Computed values

| formula | symmetry | system | method | remark | result |
|---|---|---|---|---|---|
| β-Ga2O3 | - | Zr replacing Ga next to S replacing O (ZrGa–SO) | r²SCAN | S_O–Zr_Ga(+5) may not be converged; the host may rearrange around S_O–Zr_Ga(+5) | (3+/5+) thermodynamic transition level above the valence band edge 0.07 eV |
| Sr2ZnO3 | Pnma | O vacancy, site 4c at 0.17 0.25 0.77 | r2SCAN with HSE06 band edges | further charges may be stable | (1+/2+) thermodynamic transition level above the valence band edge 2.56 eV; (1+/2+) thermodynamic transition level below the conduction band edge 1.74 eV; (0/1+) thermodynamic transition level above the valence band edge 3.00 eV; donor ionization energy (0/1+) 1.29 eV |
| CaMg2Bi2 | P-3m1 | native Mg interstitial (Mg_i) | r2SCAN+rVV10 with HSE06 band edges | further charges may be stable | (1+/2+) thermodynamic transition level above the valence band edge 0.45 eV; (1+/2+) thermodynamic transition level below the conduction band edge 0.67 eV; (0/1+) thermodynamic transition level above the valence band edge 0.72 eV; donor ionization energy (0/1+) 0.39 eV |
| As2Se2S | C2/m | Se on As's site, site 4i at 0.11 0 0.42 | r2SCAN+rVV10 with HSE06 band edges | - | (0/1+) thermodynamic transition level above the valence band edge 0.37 eV; donor ionization energy (0/1+) 0.73 eV; acceptor ionization energy (1-/0) 0.48 eV; (1-/0) thermodynamic transition level below the conduction band edge 0.62 eV; (3-/1-) thermodynamic transition level above the valence band edge 0.69 eV; (3-/1-) thermodynamic transition level below the conduction band edge 0.42 eV |